Formula, Symmetry, Case, Method, Result
Li2MnO2, P42/nmc, -, r2SCAN, calculated density 3.35 g/cm³; cohesive energy Ec 4.36 eV per atom
KGaF4, Cmcm, -, r2SCAN, calculated density 3.48 g/cm³; energy above the convex hull of competing phases -30 meV atom⁻¹; cohesive energy Ec 4.23 eV per atom
ThCr2Si2-type Ni2LaAs2, -, -, PBEsol, calculated density 8.07 g/cm³; DOS at the Fermi level 0.42 per eV per atom
ZnCa2Si3, P6/mmm, -, r2SCAN, calculated density 3.07 g/cm³; cohesive energy Ec 3.77 eV per atom; DOS at the Fermi level 0.30 per eV per atom
KTiF3, Pnma, -, r2SCAN+U, calculated density 3.23 g/cm³; energy above the convex hull of competing phases 36 meV atom⁻¹
Mn2CuF6, C2, -, r2SCAN, calculated density 4.33 g/cm³; energy above the convex hull of competing phases 21 meV atom⁻¹; cohesive energy Ec 4.26 eV per atom
In2Y, P63/mmc, -, r2SCAN, calculated density 6.99 g/cm³; energy above the convex hull of competing phases 49 meV atom⁻¹; cohesive energy Ec 3.51 eV per atom; DOS at the Fermi level 0.50 per eV per atom
NbBe5, P6/mmm, no spin, r2SCAN, calculated density 4.01 g/cm³; cohesive energy Ec 4.45 eV per atom; DOS at the Fermi level 0.33 per eV per atom